Simulation summary

When Bi$_{4}$Al$_{3}$GaO$_{12}$ in P$\bar{1}$ is calculated with OFR2, the calculated direct band gap is 2.946 eV.